Computed values

formula; space group; case; functional; remark; result
Li2BaMg2Si2; R-3m; (0001) surface, ending in half a plane of Ba over Si; r2SCAN; -; tensile surface stress averaged over directions 0.4 N/m
barium lanthanum silver selenide BaLaAgSe3; Cmcm; (1 3 0) facet, terminated by Ag over BaSe; r2SCAN+rVV10; -; outer atoms move out from slab middle (Ag) -0.39 Å
zinc-blende SiGe; F-43m; As on Si's site next to a vacancy of Si, an ordered alloy; r2SCAN; "As_Si–v_Si(+1) can rearrange into a lower defect; As_Si–v_Si(0) can rearrange into a lower defect"; transition level above valence band (+1/0) 0.00 eV
Cs3Tb2DyS6; C2/m; Ba on Cs's site, site 4g at 0 0.33 0; r2SCAN+rVV10 with HSE06 band edges; 4f levels left out; "transition level above valence band (+1/0) 2.95 eV; transition level below conduction band (+1/0) 0.05 eV"